## aqueous cleavage of the B-N bond of B(OH)2-NHB(NH2)2 (a cluster model of boron nitride) by acid hydrolysis with H3O⁺, 3 further explicit waters, etchant at 1 mol/L, associative path
DLPNO-CCSD(T)/CBS//B3LYP-D4 plus ωB97M-V/SMD solvation results
remark: this method missed its lab check; in ωB97M-V/SMD it lies below a neighboring minimum, so is no barrier from that side
Gibbs energy ΔG of the B–N bond-breaking transition state TS3 at 25 °C referenced to infinitely separated reactants: 16.4 kJ mol⁻¹

## the aqueous cleavage of the Si-O bond of SiF3-OSi(OH)F2 (a cluster model of SiO2) by HF with H3O⁺, 3 further explicit waters, etchant at 1 mol/L, its parts already together, associative path
LC-ωPBE-D3(BJ)/SMD//B3LYP-D4 results
remark: this method missed its lab check; in ωB97M-V/SMD it lies below a neighboring minimum, so is no barrier from that side
Gibbs energy ΔG of transition state 3 (hydrogen transfer step) with respect to infinitely separated reactants at 25 °C: 25.6 kJ mol⁻¹
Gibbs free energy of the fourth transition state (Si-O bond cleavage) relative to the separated reactants at 25 °C: 38.7 kJ mol⁻¹

## hydrolysis of the Si–O bond in the SiO2 cluster model Si(OSiH3)2F-OSiH3 by H2O in aqueous solution, 3 further explicit waters, in pure water, associative path
r2SCAN-D4/SMD//B3LYP-D4 results
remark: this method missed its lab check; in ωB97M-V/SMD it lies below a neighboring minimum, so is no barrier from that side
Gibbs energy ΔG of transition state 3 (hydrogen transfer step) with respect to infinitely separated reactants at 25 °C: 42.6 kJ mol⁻¹

## aqueous reaction Si(NHSiH3)2(OH)-NHSiH3 + OH⁻ (Si–N scission, SiN_x cluster model), 3 further explicit waters, etchant at 1 mol/L, associative path
ωB97M-V/SMD//B3LYP-D4 results
remark: this method missed its lab check; in ωB97M-V/SMD it lies below a neighboring minimum, so is no barrier from that side
Gibbs energy ΔG of the Si–N bond-breaking transition state TS3 at 25 °C referenced to infinitely separated reactants: 44.6 kJ mol⁻¹

## aqueous reaction Si(NH2)3-N(SiH3)2 + HF + HCl (Si–N cleavage, silicon nitride cluster model), 3 further explicit waters, etchant at 1 mol/L, its parts already together, associative path
ωB97M-V/C-PCM//B3LYP-D4 results
remark: this method missed its lab check; in ωB97M-V/SMD it lies below a neighboring minimum, so is no barrier from that side
Gibbs energy ΔG of transition state 3 (hydrogen transfer step) with respect to infinitely separated reactants at 25 °C: -79.2 kJ mol⁻¹

## the aqueous cleavage of the Si-N bond of Si(NH2)(OH)2-NH2 (a cluster model of silicon nitride) by water, 3 further explicit waters, in pure water, associative path
ωB97M-V/SMD//B3LYP-D4 results
remark: this method missed its lab check; in ωB97M-V/SMD it lies below a neighboring minimum, so is no barrier from that side
Gibbs free energy of TS3 (2 H transfers) relative to the separated reactants at 25 °C: 51.4 kJ mol⁻¹

## Si-Si bond scission by HF2⁻(aq) at the SiH2-SiH2 unit of cyclo-SiH2(SiH2)4 (a molecular model of a-Si), 3 further explicit waters, etchant at 1 mol/L, associative path
LC-ωPBE-D3(BJ)/SMD//B3LYP-D4 results
remark: this method missed its lab check; no saddle was found, so a constrained structure stands in for it
G(TS3) − G(separated reactants) at 25 °C for forming the Si–F bond with 2 H transfers: 104.4 kJ mol⁻¹

## aqueous cleavage of the Si-N bond of Si(SiH3)(NH2)2-NHSiH3 (a cluster model of silicon-rich nitride) by F⁻, 3 further explicit waters, etchant at 1 mol/L, associative path
PBE0-D3(BJ)/SMD//B3LYP-D4 results
remark: this method missed its lab check; the vibrations don't confirm a saddle
Gibbs energy ΔG of the Si–N bond-breaking transition state TS3 at 25 °C referenced to infinitely separated reactants: 79.3 kJ mol⁻¹

## aqueous SiF3-OSi(OH)3 + HF2⁻ reaction (Si–O cleavage, SiO2 cluster model), 3 further explicit waters, etchant at 1 mol/L, associative path
r2SCAN-D4/SMD//B3LYP-D4 results
remark: this method missed its lab check; in ωB97M-V/SMD it lies below a neighboring minimum, so is no barrier from that side
Gibbs energy ΔG of transition state 3 (hydrogen transfer step) with respect to infinitely separated reactants at 25 °C: -54.4 kJ mol⁻¹

## Si-Ge bond breaking by HF(aq) in SiGe modeled as a Si(SiH3)2(OH)-GeH3 cluster, 3 further explicit waters, etchant at 1 mol/L, associative path
PBE0-D3(BJ)/SMD//B3LYP-D4 results
remark: this method missed its lab check; in ωB97M-V/SMD it lies below a neighboring minimum, so is no barrier from that side
Gibbs free energy of TS3 (2 H transfers) relative to the separated reactants at 25 °C: 59.8 kJ mol⁻¹

## the aqueous cleavage of the Ge-Ge bond of GeH2(GeH3)-GeH3 (a cluster model of germanium) by HF2⁻ with NH4⁺, 3 further explicit waters, etchant at 1 mol/L, its parts already together, direct path with no adduct
PBE0-D3(BJ)/SMD//B3LYP-D4 results
remark: this method missed its lab check; in ωB97M-V/SMD it lies below a neighboring minimum, so is no barrier from that side
Gibbs energy ΔG of transition state 3 (hydrogen transfer step) with respect to infinitely separated reactants at 25 °C: 152.7 kJ mol⁻¹

## the aqueous oxidation of the Ge-S bond of GeH2(OH)-SGeH3 (a cluster model of GeS2) by Br2, 3 further explicit waters, etchant at 1 mol/L, multistep oxidation
ωB97M-V/C-PCM//B3LYP-D4 results
remark: this method missed its lab check; in ωB97M-V/SMD it lies below a neighboring minimum, so is no barrier from that side
Gibbs energy ΔG of transition state 3 (hydrogen transfer step) with respect to infinitely separated reactants at 25 °C: -23.8 kJ mol⁻¹

## aqueous cleavage of the Ga-O bond of Ga(OH)2(H2O)-OIn(OH)2(H2O) (a cluster model of an oxide of In, Ga, Zn or Sn, such as IGZO or ITO) by HF with H3O⁺, 3 further explicit waters, etchant at 1 mol/L, its parts already together, a path on which the metal first binds the new group
ωB97M-V/C-PCM//B3LYP-D4 results
remark: this method missed its lab check; in ωB97M-V/SMD it lies below a neighboring minimum, so is no barrier from that side; includes the metal's uptake of water; the metal may hold too few waters; forms with a further bridge, which can be much lower, were left out
G_rel of the 3rd TS (Ga–O bond scission with H transfer, T = 25 °C, zero at isolated reactants): -80.5 kJ mol⁻¹

## the aqueous cleavage of the Si-Si bond of Si(SiH3)2(OH)-SiH3 (a cluster model of silicon) by HF2⁻, 2 further explicit waters, etchant at 1 mol/L, associative path
LC-ωPBE-D3(BJ)/SMD//B3LYP-D4 results
remark: this method missed its lab check; in ωB97M-V/SMD it lies below a neighboring minimum, so is no barrier from that side
Gibbs energy ΔG of transition state 3 (hydrogen transfer step) with respect to infinitely separated reactants at 25 °C: 80.4 kJ mol⁻¹

## the aqueous cleavage of the Si-C bond of Si(OH)3-CH2SiH3 (a cluster model of SiC or SiCO) by HF, 3 further explicit waters, etchant at 1 mol/L, dissociative path
DLPNO-CCSD(T)/CBS//B3LYP-D4 plus ωB97M-V/SMD solvation results
remark: this method missed its lab check; no saddle was found, so a constrained structure stands in for it
G(TS3) − G(separated reactants) at 25 °C for forming the Si–F bond with 3 H transfers: 148.9 kJ mol⁻¹

## the aqueous cleavage of the Si-N bond of Si(NHSiH3)(OSiH3)(OH)-NHSiH3 (a cluster model of silicon oxynitride) by HF with H3O⁺, 3 further explicit waters, etchant at 1 mol/L, its parts already together, associative path
PBE0-D3(BJ)/SMD//B3LYP-D4 results
remark: this method missed its lab check; no saddle was found, so a constrained structure stands in for it
Gibbs energy ΔG of the Si–N bond-breaking transition state TS3 at 25 °C referenced to infinitely separated reactants: -1.5 kJ mol⁻¹

## aqueous Ge(OH)3-OGe(OH)3 + H2PO4⁻ reaction (Ge–O cleavage, GeO2 cluster model), 3 further explicit waters, etchant at 1 mol/L, associative path
ωB97M-V/C-PCM//B3LYP-D4 results
remark: this method missed its lab check; in ωB97M-V/SMD it lies below a neighboring minimum, so is no barrier from that side
Gibbs energy ΔG of the Ge–O bond-breaking transition state TS3 at 25 °C referenced to infinitely separated reactants: -0.7 kJ mol⁻¹

## aqueous-phase silicon–oxygen bond scission by HF with H3O⁺ participation in silicon oxynitride modeled as the SiF3-OSi(NH2)3 cluster, 3 further explicit waters, etchant at 1 mol/L, its parts already together, associative path
PBE0-D3(BJ)/SMD//B3LYP-D4 results
remark: this method missed its lab check; in ωB97M-V/SMD it lies below a neighboring minimum, so is no barrier from that side
Gibbs energy ΔG of transition state 3 (hydrogen transfer step) with respect to infinitely separated reactants at 25 °C: -41.0 kJ mol⁻¹

## aqueous reaction Si(NHSiH3)2(NH2)-NHSiH3 + OH⁻ (Si–N scission, SiN_x cluster model), 3 further explicit waters, etchant at 1 mol/L, associative path
ωB97M-V/C-PCM//B3LYP-D4 results
remark: this method missed its lab check; in ωB97M-V/SMD it lies below a neighboring minimum, so is no barrier from that side
Gibbs energy ΔG of the Si–N bond-breaking transition state TS3 at 25 °C referenced to infinitely separated reactants: 52.4 kJ mol⁻¹

## Ga-P bond breaking by HCl(aq) in GaP modeled as a GaCl2(H2O)-PH2 cluster, 3 further explicit waters, etchant at 1 mol/L, its parts already together, a path on which the metal first binds the new group
ωB97M-V/SMD//B3LYP-D4 results
remark: this method missed its lab check; in ωB97M-V/SMD it lies below a neighboring minimum, so is no barrier from that side; includes the metal's uptake of water; the metal may hold too few waters
Gibbs energy ΔG of the Ga–P bond-breaking transition state TS3 at 25 °C referenced to infinitely separated reactants: -22.6 kJ mol⁻¹

## aqueous cleavage of the Si-N bond of Si(OSi(OH)3)(OH)2-NHSiH3 (a cluster model of nitride with silica on it) by OH⁻, 3 further explicit waters, etchant at 1 mol/L, associative path
ωB97M-V/C-PCM//B3LYP-D4 results
remark: this method missed its lab check; in ωB97M-V/SMD it lies below a neighboring minimum, so is no barrier from that side
Gibbs energy ΔG of the Si–N bond-breaking transition state TS3 at 25 °C referenced to infinitely separated reactants: -1.5 kJ mol⁻¹

## HF2⁻-induced Si–N scission of Si(NHSiH3)(OSiH3)(OH)-NHSiH3 (SiON cluster model) in water, 3 further explicit waters, etchant at 1 mol/L, associative path
r2SCAN-D4/SMD//B3LYP-D4 results
remark: this method missed its lab check
Gibbs energy ΔG of the Si–N bond-breaking transition state TS3 at 25 °C referenced to infinitely separated reactants: 3.6 kJ mol⁻¹
G_rel of the product complex (25 °C, reference: infinitely separated reactants): -38.5 kJ mol⁻¹

## H3PO4-induced splitting of the Si–N bond in a water-solvated silicon nitride cluster (Si(NHSiH3)2F-NHSiH3), 3 further explicit waters, etchant at 1 mol/L, associative path
r2SCAN-D4/SMD//B3LYP-D4 results
remark: this method missed its lab check
Gibbs energy ΔG of the Si–N bond-breaking transition state TS3 at 25 °C referenced to infinitely separated reactants: 3.4 kJ mol⁻¹
G_rel of the product complex (25 °C, reference: infinitely separated reactants): -38.2 kJ mol⁻¹

## aqueous cleavage of the Si-Si bond of SiH(OH)-SiH2 in the ring SiH(OH)(SiH2)3 (a cluster model of amorphous silicon) by HF, 3 further explicit waters, etchant at 1 mol/L, associative path
ωB97M-V/SMD//B3LYP-D4 results
remark: this method missed its lab check; in ωB97M-V/SMD it lies below a neighboring minimum, so is no barrier from that side
Gibbs energy ΔG of transition state 3 (hydrogen transfer step) with respect to infinitely separated reactants at 25 °C: 12.8 kJ mol⁻¹

## hydrolysis of the Ge–O bond in the GeO2 cluster model Ge(OH)F2-OGe(OH)3 by H2O in aqueous solution, 3 further explicit waters, in pure water, associative path
r2SCAN-D4/SMD//B3LYP-D4 results
remark: this method missed its lab check; in ωB97M-V/SMD it lies below a neighboring minimum, so is no barrier from that side
Gibbs energy ΔG of transition state 3 (hydrogen transfer step) with respect to infinitely separated reactants at 25 °C: -15.2 kJ mol⁻¹
ΔG_TS4 relative to the sum of the isolated reactants (H transfer, T = 25 °C): -8.8 kJ mol⁻¹

## Ti-N scission by H2SO4 at an oxidized Ti nitride surface (aqueous, cluster model Ti(OH)3-NHTi(OH)3), 3 further explicit waters, etchant at 1 mol/L, its parts already together, a path on which the metal first binds the new group
ωB97M-V/SMD//B3LYP-D4 results
remark: this method missed its lab check; no saddle was found, so a constrained structure stands in for it; includes the metal's uptake of water; the metal may hold too few waters; forms with a further bridge, which can be much lower, were left out
Gibbs energy ΔG of the Ti–N bond-breaking transition state TS3 at 25 °C referenced to infinitely separated reactants: -55.4 kJ mol⁻¹

## the aqueous cleavage of the Hf-O bond of HfF3-OSi(OH)3 (a cluster model of a silicate of Hf) by F⁻, 3 further explicit waters, etchant at 1 mol/L, a path on which the metal first binds the new group
LC-ωPBE-D3(BJ)/SMD//B3LYP-D4 results
remark: this method missed its lab check; no saddle was found, so a constrained structure stands in for it; includes the metal's uptake of water; the metal may hold too few waters; forms with a further bridge, which can be much lower, were left out
Gibbs energy ΔG of the Hf–O bond-breaking transition state TS3 at 25 °C referenced to infinitely separated reactants: -53.3 kJ mol⁻¹

## reaction of the F⁻ anion with GeH2(OH)–SiH3 (model compound for SiGe) that cleaves the Ge–Si linkage in water, 3 further explicit waters, etchant at 1 mol/L, associative path
r2SCAN-D4/SMD//B3LYP-D4 results
remark: this method missed its lab check; no saddle was found, so a constrained structure stands in for it; in ωB97M-V/SMD it lies below a neighboring minimum, so is no barrier from that side
Gibbs free energy of TS3 (Ge-O bond formation) relative to the separated reactants at 25 °C: 126.2 kJ mol⁻¹

## scission by aqueous HF2⁻ of the Nb–N bond in a NbO(OH)2-NHNbO(OH)2 cluster modeling the oxidized surface of niobium nitride, 3 further explicit waters, etchant at 1 mol/L, a path on which the metal first binds the new group
LC-ωPBE-D3(BJ)/SMD//B3LYP-D4 results
remark: this method missed its lab check; no saddle was found, so a constrained structure stands in for it; includes the metal's uptake of water; the metal may hold too few waters; forms with a further bridge, which can be much lower, were left out
Gibbs energy ΔG of the Nb–N bond-breaking transition state TS3 at 25 °C referenced to infinitely separated reactants: -77.6 kJ mol⁻¹

## the aqueous cleavage of the Si-N bond of Si(NH2)2F-NHSiH3 (a cluster model of silicon nitride) by H2PO4⁻, 3 further explicit waters, etchant at 1 mol/L, associative path
ωB97M-V/C-PCM//B3LYP-D4 results
remark: this method missed its lab check; no saddle was found, so a constrained structure stands in for it
Gibbs energy ΔG of the Si–N bond-breaking transition state TS3 at 25 °C referenced to infinitely separated reactants: 29.0 kJ mol⁻¹

## breaking of the Si–O bond in the SiO2 model compound Si(OH)2F-OSiH3 by HF combined with H3PO4 under aqueous conditions, 3 further explicit waters, etchant at 1 mol/L, its parts already together, associative path
ωB97M-V/SMD//B3LYP-D4 results
remark: this method missed its lab check; in ωB97M-V/SMD it lies below a neighboring minimum, so is no barrier from that side
Gibbs energy ΔG of the Si–O bond-breaking transition state TS3 at 25 °C referenced to infinitely separated reactants: 29.8 kJ mol⁻¹

## wet-etch step in which F⁻(aq) cleaves the Si-Si bond of Si(GeH3)(SiH3)(OH)-SiH3 (cluster model of SiGe), 3 further explicit waters, etchant at 1 mol/L, associative path
LC-ωPBE-D3(BJ)/SMD//B3LYP-D4 results
remark: this method missed its lab check; in ωB97M-V/SMD it lies below a neighboring minimum, so is no barrier from that side
Gibbs energy ΔG of transition state 3 (hydrogen transfer step) with respect to infinitely separated reactants at 25 °C: 71.1 kJ mol⁻¹